Simulation summary

At the DFT (r2SCAN) level, Hf6NO [R-3, No. 148] (at 1.5 gigapascals) shows a mean atomic volume of 17.1 Å3/atom. According to DFT (r2SCAN), Sn3Ni4Sb [Cm, No. 8] has a mean atomic volume of 17.0 Å3/atom. At the DFT (r2SCAN) level, AlFeCu2O4 [P-3m1, No. 164] (+3% biaxial strain parallel to (10-10)) shows a maximum site-projected spin moment of 4.062 μ_B. According to SevenNet-l3i5 (machine-learned potential), BeCd5S3Se3 [P3m1, No. 156] has a lowest optical phonon frequency at Γ (imaginary shown as negative) of 20.97 cm⁻¹.